Ga3BP4 in Pmm2, No. 25 by DFT-HSE06 => formation energy -0.37 eV per atom
InAl3As3Sb in P3m1 by DFT-HSE06 => formation energy -0.43 eV per atom
ZrTi6Sn3Si in R3m by PET-OMAD-S (machine-learned potential) => formation energy -0.55 eV per atom
RbCO2 in Pbam by DFT-PBEsol => formation energy -1.61 eV per atom
Zr2NbTe6 in C2/m, No. 12 by vdW-DF2 => formation energy -0.67 eV per atom
Au3Sn3Bi2Sb in P1, No. 1 by DFT-PBEsol => formation energy -0.05 eV per atom
H4MnSOCl2 in C2, No. 5 by SCAN (remark: doubtful: it includes the strain energy of another functional's geometry) => formation energy -0.92 eV per atom
In3GaAl4Sb3As5 in Pm, No. 6 by DFT-HSE06 => formation energy -0.38 eV per atom
PdNi4 in I4/mmm, No. 139 by PET-OMat-S (machine-learned potential) => formation energy 0.03 eV per atom
BaLaNi2As2 in P-3m1, No. 164 by vdW-DF-C09 (remark: doubtful: it includes the strain energy of another functional's geometry) => formation energy -0.94 eV per atom
NbSn2S6 in R-3, No. 148 by HSE06+D3(BJ) (remark: doubtful: it includes the strain energy of another functional's geometry) => formation energy -0.72 eV per atom
ZrVSe4 in P2/m by r²SCAN+D3(BJ) => formation energy -1.15 eV per atom
Au8Ga2Sb in C2/m, No. 12 by r²SCAN-L => formation energy -0.01 eV per atom
SnGeO2 in Pc, No. 7 by r²SCAN+rVV10 => formation energy -1.38 eV per atom
Sr5Ta4O15 in P-3m1, No. 164 by DFT-PBEsol => formation energy -3.13 eV per atom
Hf4Zr2CO2 in C2/m, No. 12 by vdW-DF2 => formation energy -1.44 eV per atom